Calculated properties

- LiBaAgAs2 (I-4m2): DFT (r2SCAN) orbital-resolved DOS at E$_{F}$ for Ba 5d (eV⁻¹ per Ba atom) 0.11, orbital-resolved DOS at E$_{F}$ for Ag 4d (eV⁻¹ per Ag atom) 0.029, orbital-resolved DOS at E$_{F}$ for As 4s (eV⁻¹ per As atom) 0.018, orbital-resolved DOS at E$_{F}$ for As 4p (eV⁻¹ per As atom) 0.15